Simulation summary

Cu3AsS4 (P-43m), N substituting for S, 1 in 16 by GGA-PBEsol → ΔE$_{sub}$ 1.7 eV
NiCu$_5$ (No. 164) by r²SCAN → mean atomic volume 11 A^3/atom
LaAlGe (No. 194), hafnium incorporated on the lanthanum sublattice (site 1 of 2), substitution level 1/12 by optB88-vdW → ΔE$_{sub}$ 2.0 eV
FeCo$_5$, slab model of the (010) surface, about 10 Å thick, with platinum in place of the outermost cobalt by vdW-DF2 → work function φ 5.2 eV
BaHfSe$_3$ (No. 63), neutral interstitial hydrogen atom, 30-atom supercell by r²SCAN → maximum displacement of a host atom from its unrelaxed position 0.265 Å
CsHS2O7 (P-1), N substituting for O (site 7 of 7), 1 in 28 by GGA-PBEsol → ΔE$_{sub}$ 3.9 eV
ZnTe (No. 181), cobalt incorporated on the zinc sublattice, substitution level 1/12 by r2SCAN+rVV10 → total spin magnetic moment of the cell 3 Bohr magnetons, largest local magnetic moment (spin contribution) 2.369 Bohr magnetons
HfZr$_3$CN$_3$ (No. 99), (110) facet, t$_{film}$ = 4.6 Å by PET-OMat-S (machine-learned potential) → E$_{surf}$ 1.3 J/m2
InGaAl4P6 (P3m1), neutral Al vacancy (site 4 of 4), 48-atom cell by r²SCAN (remark: doubtful: the moment doesn't fit the electron count, so bands are partly filled on this k-mesh) → computed maximum gap around the Fermi energy 1.102 eV, computed occupied-unoccupied gap 0.000 eV
Sc$_4$Pt$_2$AuAg (No. 166), neutral platinum vacancy defect, 32-atom supercell, referenced to the pure elements by r2SCAN+SOC (remark: doubtful: it includes the strain energy of another functional's geometry) → formation energy E$_f$ 3.1 eV
KV$_2$Cl$_6$ (No. 162) by GGA-PBEsol → net magnetization 0.6 Bohr magnetons per atom
Hf$_3$ZrS$_8$, two-dimensional structure by HSE → lattice parameter a 7.278 Å, separation of the outermost nuclei along the surface normal 2.867 Å
Pd8Au2Te (C2/m), (110) surface, 3.9 Å film by r2SCAN+SOC → work function φ 4.9 eV
Cu$_2$SiS$_2$Se (No. 44), (010) facet, t$_{film}$ = 22.0 Å by vdW-DF-cx → ionization potential (IP) 4.6 eV
Be$_2$Zn$_3$SSe$_4$ (No. 119), neutral selenium self-interstitial, 50-atom supercell, referenced to the pure elements by r2SCAN+rVV10 → formation energy E$_f$ 2.2 eV
La2Te3 (Fddd) by r²SCAN → mean atomic volume 42 A^3/atom
Be$_2$Hg$_2$STe$_3$ (No. 25), gallium incorporated on the beryllium sublattice (next to 4 Te), substitution level 1/8 by MS1 → computed occupied-unoccupied gap 0.000 eV
Mg4La2PtCu (Amm2), Co substituting for Cu, 1 in 4 by TM → average DOS within approximately ±0.4 eV of the Fermi level 0.592 states/eV per atom
ScFeCo$_2$Sb$_2$ (No. 31), palladium incorporated on the cobalt sublattice (next to 1 Fe, 4 Sb and 3 Sc), substitution level 1/8 by r²SCAN → ΔE$_{sub}$ -0.9 eV
CaZn$_3$Ge$_2$ (No. 12), (001) facet, t$_{film}$ = 13.5 Å by GGA-PBEsol → average DOS within approximately ±0.2 eV of the Fermi level 0.279 states/eV per atom
MgCu$_6$Zn$_6$ (No. 191), neutral magnesium antisite on the zinc site (15-fold site), 39-atom supercell, referenced to the pure elements by GGA-PBEsol → formation energy E$_f$ -0.2 eV
Co4Pt3 (I4/mmm) by PET-OMat-S (machine-learned potential) → mean atomic volume 13 A^3/atom
Nb4W2C5 (C2) by MVS → average DOS within approximately ±0.4 eV of the Fermi level 0.373 states/eV per atom
CsRbAg6Te3S (Cm) by MACE-MPA-0 (machine-learned potential) → E$_{form}$ -0.4 eV/atom